Calculated properties

SiSn (space group Pmma), +3.6% biaxial strain in the (001) plane / r2SCAN meta-GGA / longest Si–neighbour distance in the first coordination sphere 2.637 Å / εzz (z normal to the (001) plane) -2.970 %
PbSi7C2Ge6 (space group Imm2) / r2SCAN meta-GGA / longest Si–neighbour distance in the first coordination sphere 2.313 Å
CdZnSi₂SbP₃ (space group P1), at 2 GPa / HSE06 hybrid DFT / longest Si–neighbour distance in the first coordination sphere 2.518 Å / change in cell volume -2.461 %
Ge₂Si₃C₃ (space group P3m1), +4.5% shear strain between [11-20] and [1-100] / r2SCAN meta-GGA (remark: doubtful: two programs disagree under PBEsol) / longest Si–neighbour distance in the first coordination sphere 2.332 Å
Mg3ZnSi2O8 (space group Cm), +3% uniaxial strain along [001] / HSE06 hybrid DFT / longest Si–neighbour distance in the first coordination sphere 1.865 Å / average lateral strain -0.715 %
Si₄GeSn₃ (space group Pmm2), -0.8% biaxial strain in the (010) plane / r2SCAN meta-GGA / longest Si–neighbour distance in the first coordination sphere 2.572 Å / εzz (z normal to the (010) plane) 0.420 %
open-framework Si (Si24), -0.5% biaxial strain in the (010) plane / HSE06 hybrid DFT / longest Si–neighbour distance in the first coordination sphere 2.371 Å / εzz (z normal to the (010) plane) 0.201 %
GeSi₅C₂ (space group Pmm2), +3.6% uniaxial strain along [100] / r2SCAN meta-GGA / longest Si–neighbour distance in the first coordination sphere 2.296 Å / average lateral strain -0.788 %
GdSiO (space group C2/m), -1% uniaxial strain along [11-20] / GGA-PBEsol / longest Si–neighbour distance in the first coordination sphere 2.398 Å / average lateral strain 0.275 %
Si₇C (space group Amm2), -2% biaxial strain in the (010) plane / GGA-PBEsol / longest Si–neighbour distance in the first coordination sphere 2.371 Å / εzz (z normal to the (010) plane) 1.383 %
α-SrSiO₃ (space group C2/c), +2.4% biaxial strain in the (001) plane / r2SCAN meta-GGA / longest Si–neighbour distance in the first coordination sphere 1.680 Å / εzz (z normal to the (001) plane) -1.956 %
orthorhombic Bi₂SiO₅ (space group Cmc2₁), -2% uniaxial strain along [100] / r2SCAN meta-GGA / longest Si–neighbour distance in the first coordination sphere 1.667 Å / average lateral strain 0.510 %
SiC (space group Imm2), +1.6% biaxial strain in the (100) plane / r2SCAN meta-GGA / longest Si–neighbour distance in the first coordination sphere 1.950 Å / εzz (z normal to the (100) plane) -0.344 %
MnP-type PdSi (space group Pnma), -3% biaxial strain in the (001) plane / r2SCAN meta-GGA / longest Si–neighbour distance in the first coordination sphere 2.654 Å / εzz (z normal to the (001) plane) 3.309 %
SiTe₂ (space group Ibam) / r2SCAN+D3(BJ) / longest Si–neighbour distance in the first coordination sphere 2.522 Å
GeSiO₄ (space group Cmmm), at 9 GPa / r2SCAN meta-GGA / longest Si–neighbour distance in the first coordination sphere 1.783 Å / change in cell volume -2.965 %